Computed values

Ti$_5$O$_2$ (titanium oxide) (space group C2/m, No. 12)
functional: r²SCAN with spin-orbit coupling
E$_{inv}$ (r2SCAN, negative for inverted bands): -0.08 eV

ι-Ce$_7$O$_{12}$
functional: r²SCAN+rVV10
largest site-resolved magnetic moment: 0.57 μB
net magnetization: 0.16 T
magnitude of the spin polarisation P at the Fermi energy: 100 %
min(E$_{non}$-FM) − E$_{FM}$: 5 meV per magnetic atom

S$_2$Tb$_2$Te (space group Immm, No. 71)
functional: HSE06
remark: 4f moments left out
net magnetic moment μ: 0.00 μ_B/atom

Cu2SnTe2Se (space group Imm2)
functional: r²SCAN+rVV10
V/N: 26.4 Å³ per atom

Nb4ZnSi (space group P4/mcc), (110) surface
functional: r2SCAN
γ$_{surf}$: 2.61 J/m2

silicon monotelluride (space group Cmc2$_1$, No. 36)
functional: rev-vdW-DF2
net magnetic moment μ: 0.00 μ_B/atom

Mg$_2$CdZn$_2$Se$_5$ (magnesium cadmium zinc selenide) (space group C2, No. 5)
functional: r2SCAN
density ρ: 4.51 g/cm3
E$_{hull}$ (compound itself excluded from the hull): 12 meV atom⁻¹
cohesion energy: 3.08 eV/atom

NaLiS (sodium lithium sulfide) (space group P4/nmm, No. 129)
functional: r2SCAN
density ρ: 1.97 g/cm3
E$_{hull}$ (compound itself excluded from the hull): -10 meV atom⁻¹
cohesion energy: 3.27 eV/atom